Simulation summary

RbHoSiSe4 (space group P21/m); r2SCAN+rVV10 shifted to the HSE06 gap; refractive index at 589 nm at 33° to the c axis: 2.36; index of refraction for b-polarized light (589 nm): 2.44; refractive index at 589 nm in a direction 14° from the a axis: 2.49
Sc-Sn compound Sc<sub>5</sub>Sn<sub>2</sub> (space group C2/c); r²SCAN; mean Bader effective charge Q<sub>B</sub> of Sc: 0.91 e; mean Bader effective charge Q<sub>B</sub> of Sn: -2.27 e
SrGa2Si2O8 (space group C2/c); r2SCAN shifted to the HSE06 gap; long-wavelength refractive index: 1.60; electronic dielectric constant: 2.57; n(589 nm): 1.62; birefringence in the long-wavelength limit: 0.025; 589 nm birefringence: 0.025; Abbe number (ν<sub>d</sub>): 65
dicalcium silicate (Ca<sub>2</sub>SiO<sub>4</sub>) (space group P2<sub>1</sub>/m); r²SCAN; m<sub>e</sub>*[010]: 0.46 mₑ; electron effective mass at 7° from the c axis: 0.61 mₑ; effective electron mass at 7° to the a* axis: 0.72 mₑ
MgTa2Co2 (space group P4/mbm); r²SCAN; formation energy from the elements: 0.0 eV/atom
chromium zirconium oxide (Cr<sub>2</sub>ZrO<sub>8</sub>) (space group Pmn2<sub>1</sub>); r²SCAN; electron effective mass m<sub>n</sub>* (density of states): 4.3 mₑ; CB effective density of states at 300 K: 2.3e+20 cm^-3; energy separation to the next conduction band: 0.00 eV; hole effective mass: 5.4 mₑ; density of states effective mass of holes: 6.8 mₑ; effective density of states at the valence band edge at 300 K: 4.5e+20 cm^-3
barium palladium sulfide (Ba<sub>2</sub>PdS<sub>3</sub>) (space group Immm); r2SCAN+rVV10; ρ × λ (worst axis): 560 ×10⁻¹⁶ Ω m²
platinum indium selenide (Pt<sub>2</sub>InSe<sub>3</sub>) (space group P-3m1); HSE; theoretical E<sub>g</sub>: 0.0 eV
Ba2SrPd2 (space group Immm); r²SCAN; CIE L*: 70; a*: 3; CIELAB b*: -3; C*: 4
lanthanum hafnium oxynitride (LaHfO<sub>2</sub>N) (space group I2<sub>1</sub>2<sub>1</sub>2<sub>1</sub>); r2SCAN shifted to the HSE06 gap; real part of the refractive index for E ∥ a at 589 nm: 2.47; index of refraction for b-polarized light (589 nm): 2.40; refractive index at 589 nm for light polarized along c: 2.32
potassium copper zirconium selenide (KCuZrSe<sub>3</sub>) (space group Cmcm); r²SCAN; formation energy from the elements: -1.3 eV/atom
Sn3P4 (space group R-3m); r2SCAN+rVV10; average imaginary part of the interband relative permittivity (800–2500 nm): 17
Y3Ni2Sn4 (space group C2/m); r²SCAN; R(450 nm): 42 %; R(550 nm): 41 %; R(633 nm): 43 %; R(650 nm): 45 %
Y2Pt2Au (space group P4/mbm); r²SCAN; plasma frequency: 4.09 eV; root-mean-square Fermi velocity: 4.88 ×10⁵ m/s; product of resistivity and mean free path: 16.3 ×10⁻¹⁶ Ω m²; ω<sub>p</sub>,min: 4.02 eV; largest principal plasma frequency: 4.22 eV; ρ × λ (best axis): 14.6 ×10⁻¹⁶ Ω m²
strontium scandium arsenide (SrScAs) (space group P4/nmm); r2SCAN+rVV10; imaginary part of the dielectric constant due to interband transitions at 0.5 eV: 12; imaginary part of the dielectric constant due to interband transitions at 0.75 eV: 16; imaginary part of the dielectric constant due to interband transitions at 1 eV: 12; imaginary part of the dielectric constant due to interband transitions at 1.25 eV: 9.5; imaginary part of the dielectric constant due to interband transitions at 1.5 eV: 6.3; imaginary part of the dielectric constant due to interband transitions at 2 eV: 3.4
yttrium bismuth antimonide (Y<sub>4</sub>Bi<sub>2</sub>Sb) (space group I-42d); r2SCAN+rVV10; zz component of the Sb electric-field-gradient tensor in its principal axis system: 7.92 ×10²¹ V/m²; Sb quadrupolar asymmetry parameter η<sub>Q</sub>: 0.00; Sb NQCC (absolute value): 104 MHz; highest pure quadrupole resonance frequency of antimony: 31.2 MHz